Computed values

compound	system	theory	remark	result
a Si dangling bond (backed by three N) near the interface of Si3N4 on the polar faces of Al0.25Ga0.75N	1.0 Å into the amorphous Si3N4 from interface 2, the N face, (000-1), of Al0.25Ga0.75N against Si3N4, total charge 0, reaction: Si-H + NH3 → Si-NH2 + H2	HISS + transition-state theory with a kT/h prefactor	one path at one site in one model; not checked against measurements	decadic logarithm of the forward rate constant in 1/s, corrected for zero-point energy, at 125 °C -13.4; decadic logarithm of the forward rate constant in 1/s, corrected for zero-point energy, at 400 °C -2.4; log10 of the backward rate constant in s⁻¹, including ZPE correction, at 125 °C -3.9; log10 of the backward rate constant in s⁻¹, including ZPE correction, at 400 °C 3.2
Ge dangling bond bonded to two Si atoms and one Ge atom near the interface between SiO₂ and fully relaxed Si₀.₅Ge₀.₅(001)	0.5 Å into the Si0.5Ge0.5 from interface 2, total charge +1, reaction: Ge-H + H on an anion → bare Ge + H2	HSE06 + transition-state theory with a kT/h prefactor	one path at one site in one model; this method missed its lab check	decadic logarithm of the forward rate constant in 1/s, corrected for zero-point energy, at 125 °C 8.9; decadic logarithm of the forward rate constant in 1/s, corrected for zero-point energy, at 400 °C 10.8; log10 of the backward rate constant in s⁻¹, including ZPE correction, at 125 °C 9.8; log10 of the backward rate constant in s⁻¹, including ZPE correction, at 400 °C 11.3
a-HfO₂/a-SiO₂ interface with a nearby oxygen vacancy	2.0 Å into the amorphous HfO2 from interface 2, total charge +1, reaction: H in the O vacancy → the vacancy + H on a nearby anion	HISS + transition-state theory with a kT/h prefactor	one path at one site in one model; not checked against measurements	decadic logarithm of the forward rate constant in 1/s, corrected for zero-point energy, at 125 °C -31.0; decadic logarithm of the forward rate constant in 1/s, corrected for zero-point energy, at 400 °C -12.8; log10 of the backward rate constant in s⁻¹, including ZPE correction, at 125 °C 2.9; log10 of the backward rate constant in s⁻¹, including ZPE correction, at 400 °C 7.2
an O vacancy near the interface of SiO2 on Si(001) (model 3)	0.9 Å into the Si from interface 1, total charge 0, reaction: among the atoms of Si-Si + NH3, a step that breaks N-H and forms Si-H	RPBE + transition-state theory with a kT/h prefactor	one path at one site in one model; a more direct path may be much lower; not checked against measurements	decadic logarithm of the forward rate constant in 1/s, corrected for zero-point energy, at 125 °C 7.0; decadic logarithm of the forward rate constant in 1/s, corrected for zero-point energy, at 400 °C 9.7; log10 of the backward rate constant in s⁻¹, including ZPE correction, at 125 °C 4.7; log10 of the backward rate constant in s⁻¹, including ZPE correction, at 400 °C 8.3
a Ge dangling bond (backed by three Ge) near the interface of SiO2 on Ge(001)	1.1 Å into the Ge from interface 2, total charge +1, reaction: Ge-H + H on an anion → bare Ge + H2	r2SCAN + transition-state theory with a kT/h prefactor	one path at one site in one model; the reactants have a lower arrangement; r2SCAN's zero-point terms may not suit the hybrids; not checked against measurements	decadic logarithm of the forward rate constant in 1/s, corrected for zero-point energy, at 125 °C 7.3; decadic logarithm of the forward rate constant in 1/s, corrected for zero-point energy, at 400 °C 9.8
a-Y₂O₃/a-SiO₂ interface with a nearby oxygen vacancy	1.3 Å into the amorphous Y2O3 from interface 1, total charge 0, reaction: among the atoms of the O vacancy + H2, a step that breaks Y-O, Y-H, Y-O and Y-H and forms Y-H, Y-O, Y-H and Y-H	RPBE + transition-state theory with a kT/h prefactor	one path at one site in one model; a more direct path may be much lower; an end point may not be fully relaxed; more than one step, with one saddle converged; not checked against measurements	decadic logarithm of the forward rate constant in 1/s, corrected for zero-point energy, at 125 °C -0.3; decadic logarithm of the forward rate constant in 1/s, corrected for zero-point energy, at 400 °C 5.3
Ge dangling bond, two Ge and one Si backbonds, near the SiO₂/Si₀.₂₅Ge₀.₇₅(001) interface with relaxed Si₀.₂₅Ge₀.₇₅	0.5 Å into the Si0.25Ge0.75 from interface 2, total charge 0, reaction: Ge-H + H2O → Ge-OH + H2	HISS + transition-state theory with a kT/h prefactor	one path at one site in one model; not checked against measurements	decadic logarithm of the forward rate constant in 1/s, corrected for zero-point energy, at 125 °C -12.8; decadic logarithm of the forward rate constant in 1/s, corrected for zero-point energy, at 400 °C -2.1
O vacancy near the o-Hf₀.₅Zr₀.₅O₂(100)/a-Al₂O₃ interface	0.1 Å into the orthorhombic Hf0.5Zr0.5O2 from interface 2, total charge +1, reaction: H in the O vacancy → the vacancy + H on a nearby anion	r2SCAN + transition-state theory with a kT/h prefactor	one path at one site in one model; the reactants have a lower arrangement; not checked against measurements	decadic logarithm of the forward rate constant in 1/s, corrected for zero-point energy, at 125 °C -25.8; decadic logarithm of the forward rate constant in 1/s, corrected for zero-point energy, at 400 °C -9.7